Calculated properties

vapor-phase exchange reaction [Hf(N(CH3)2)4] + Si2H6 → [HfH(N(CH3)2)3] + CH3N(CH3)SiH2SiH3 by ωB97M-V//ωB97X-D3(BJ) -> Eckart-barrier tunneling enhancement factor at the highest saddle point at 100 °C 1, Eckart-barrier tunneling enhancement factor at the highest saddle point at 200 °C 1, Eckart-barrier tunneling enhancement factor at the highest saddle point at 300 °C 1, Eckart-barrier tunneling enhancement factor at the highest saddle point at 400 °C 1